Computed values

PBEsol+DMFT run on Fe2Co2Ge in R-3m, (0001) surface, 8.2 Å film finished: largest lasting moment of a d shell in the paramagnet = 2.669 μB, largest instantaneous moment of a d shell = 2.813 μB
PBEsol+DMFT run on Fe₁₃Ge₃ in Pm3̄m, #221, Ga incorporated on the Fe sublattice (GaFe) (site 4 of 4), 1 in 26 finished: largest lasting moment of a d shell in the paramagnet = 2.273 μB, largest instantaneous moment of a d shell = 2.556 μB
PBEsol+DMFT run on D019 TiCo₃ in P6₃/mmc, #194, (101̄0) surface, 8.7 Å film finished: largest lasting moment of a d shell in the paramagnet = 0.733 μB, largest instantaneous moment of a d shell = 1.627 μB, mass enhancement of the quasiparticles = 1.777
PBEsol+DMFT run on K₂Ag₂TiSe₄ in C222, #21, Sr incorporated on the K sublattice (SrK), 1 in 8 finished: largest lasting moment of a d shell in the paramagnet = 0.470 μB, largest instantaneous moment of a d shell = 1.522 μB
PBEsol+DMFT run on NiAl₂O₄ in I4₁/amd, #141, Sc incorporated on the Al sublattice (ScAl), 1 in 8 finished: largest lasting moment of a d shell in the paramagnet = 1.919 μB, largest instantaneous moment of a d shell = 1.942 μB
PBEsol+DMFT run on Nb₂Mn₃Al in P6₃/mmc, #194 finished: largest lasting moment of a d shell in the paramagnet = 0.894 μB, largest instantaneous moment of a d shell = 2.172 μB, mass enhancement of the quasiparticles = 1.876
PBEsol+DMFT run on Co₃Cu₅ in Fmmm, #69 finished: largest lasting moment of a d shell in the paramagnet = 1.281 μB, largest instantaneous moment of a d shell = 1.719 μB, mass enhancement of the quasiparticles = 3.931
PBEsol+DMFT run on SrRu₂Ge₂ in Fddd, #70 finished: largest lasting moment of a d shell in the paramagnet = 0.074 μB, largest instantaneous moment of a d shell = 1.420 μB, mass enhancement of the quasiparticles = 1.136
PBEsol+DMFT run on Co₂PtPd in P4/mmm, #123, (110) surface, 3.7 Å film finished: largest lasting moment of a d shell in the paramagnet = 1.914 μB, largest instantaneous moment of a d shell = 2.007 μB
PBEsol+DMFT run on Ti₃InN in R3̄m, #166, S incorporated on the N sublattice (SN), 1 in 7 finished: largest lasting moment of a d shell in the paramagnet = 0.317 μB, largest instantaneous moment of a d shell = 1.654 μB
PBEsol+DMFT run on FePtPdCu in I-4m2, neutral Pd vacancy, 32-atom cell finished: largest lasting moment of a d shell in the paramagnet = 2.941 μB, largest instantaneous moment of a d shell = 3.065 μB
PBEsol+DMFT run on MnAlSi in P4/nmm, #129 finished: largest lasting moment of a d shell in the paramagnet = 1.741 μB, largest instantaneous moment of a d shell = 2.444 μB
PBEsol+DMFT run on TiVRuSn in F4̄3m, #216 finished: largest lasting moment of a d shell in the paramagnet = 2.553 μB, largest instantaneous moment of a d shell = 2.920 μB
PBEsol+DMFT run on FeMn₃Co₂Pt₄ in Amm2, #38 (remark: not the ground state) finished: largest lasting moment of a d shell in the paramagnet = 3.813 μB, largest instantaneous moment of a d shell = 3.934 μB
PBEsol+DMFT run on LiLa₂FeO₆ in R3̄, #148, K incorporated on the La sublattice (KLa), 1 in 8 (remark: not the ground state) finished: largest lasting moment of a d shell in the paramagnet = 2.711 μB, largest instantaneous moment of a d shell = 3.012 μB
PBEsol+DMFT run on MnFe₂Al in I4/mmm, #139, In incorporated on the Mn sublattice (InMn), 1 in 8 finished: largest lasting moment of a d shell in the paramagnet = 2.403 μB, largest instantaneous moment of a d shell = 2.845 μB